Simulation summary

Within r2SCAN+rVV10//rev-vdW-DF2, the decomposition of CH3CH2I* to CH2CH2I* + H* over Mo(110) in the presence of coadsorbed cyclopentadienyl (Cp) at 2.3 nm⁻² (in-plane cell area 1.75 nm²) (remark: the same calculation in rev-vdW-DF2 missed its lab check on clean surfaces' barriers; the saddle is mainly another motion than the bond's breaking; further bonds break past the saddle) is found to have an activation energy from the adsorbed reactant of 0.17 eV.
Within rev-vdW-DF2, the reaction RhCp(CO)2* → Rh(CO)2* + (Cp)* on Rh(111) precovered with 7.6 CO per nm² (in-plane cell area 1.57 nm²) (remark: this method missed its lab check on clean surfaces' barriers; DFT didn't follow the whole path) is found to have an activation energy from the adsorbed reactant of 1.47 eV and a transition-state energy relative to the gas-phase reactant of -1.33 eV.
scission of surface-bound Ir(CH2CH)(C2H4) into surface-bound Ir(CH2CH) and C2H4 on Ir(100) was studied in optB88-vdW//rev-vdW-DF2 (remark: the same calculation in rev-vdW-DF2 missed its lab check; the saddle is mainly another motion than the bond's breaking), where its activation energy from the adsorbed reactant equals 0.81 eV.
Within RPBE//rev-vdW-DF2, the reaction Ru(cymene)(tmm)* → Ru(cymene)* + tmm* on Ru(0001) precovered with 3.8 NH per nm² (1.59 nm² cell, cymene: p-cymene, tmm: trimethylenemethane) (remark: the path may rise further; only an estimate, as no saddle converged; the reactant is unbound in this method, so this means little) is found to have an activation energy from the adsorbed reactant of 0.89 eV.
Within RPBE//rev-vdW-DF2, surface decomposition of CHCHNH2* to CHCHNH* + H* on the Al termination of NiAl(100) is found to have an activation energy from the adsorbed reactant of 1.14 eV.